First-principles data

SnCu [P4/mmm, no. 123]; PET-MAD-S 1.6 (machine-learned potential) (remark: without LO-TO splitting); ω_max(Γ): 105 1/cm
AlGa5P4As2 [Cm, no. 8], (100) plane strained biaxially by -1.5%; PBE+D3(BJ); computed band-gap energy: 1.30 eV
δ′-LiAl3 [Pm-3m], +6.75% shear strain between [001] and [110]; PBE (remark: doubtful); average Fermi velocity: 11.42 10⁵ m/s
δ-CuTi, uniaxial strain ε = +2.4% along [100]; r2SCAN (remark: without LO-TO splitting); ω_max(Γ): 239 1/cm
hcp cadmium [P63/mmc, no. 194], (0001) plane strained biaxially by -3%; PET-OMAD-S (machine-learned potential); lowest zone-center optical phonon frequency (negative if imaginary): 41.51 1/cm
RuCoNa2O4 [C2/m, no. 12], (100) plane strained biaxially by +1.6%; PBE; a: 10.83 Å; lattice parameter b: 3.076 Å; c: 5.383 Å; crystal density: 5.071 g/cc; mean nearest-neighbour distance: 2.140 Å; minimum distance from Co to its nearest neighbors: 2.101 Å
AgNaSe [I4/mmm, no. 139]; MACE-MPA-0 (machine-learned potential); formation energy from the elements: -0.60 eV/atom
BaCaHf2O6 [P4/mmm]; r2SCAN (remark: doubtful: it includes the strain energy of another functional's geometry); formation energy from the elements: -3.65 eV/atom